DFT results

Calculations on full-Heusler Ni2MnGe with DFT-r2SCAN yield a highest magnetic moment on any atom of 3.68 μB, a μ_0M_s of 1.06 T, an abs(P(E_F)) of 22 % and a ferromagnetic stabilization energy relative to the lowest competing magnetic order of 83 meV per magnetic atom.
With r2SCAN+rVV10, we obtain for the (010) surface of ordered ZnSe0.8S0.2 (Imm2) a surface energy σ of 0.56 J/m2.
With DFT-PBEsol, we obtain for the (121) surface of Sc7Al3 (Immm) a vacuum work function of 3.73 eV.
Calculations on Na3LiTeO5 (P-1) with DFT-r2SCAN yield a theoretical minimum direct band gap of 3.28 eV.
Calculations on K2AuSb (Cmcm) with DFT-r2SCAN yield a mean atomic volume of 34.0 Å3/atom.
Calculations on TiSBr (Pmmn) with r2SCAN+D4 yield a theoretical band gap of 0.00 eV.
With r2SCAN, for the best-conducting or the mean polarisation, we obtain for Fe6Ga (R-3m) (remark: above a zero of ε1 at 3.02 eV that is too damped to count) an energy of the lowest-lying plasmon mode for the most conducting or the mean polarization of 16.36 eV.
Calculations on the (11-20) surface of HgAsP (R3m) with r2SCAN+rVV10 (remark: perhaps lowered by a distortion) yield a surface energy σ of 0.67 J/m2.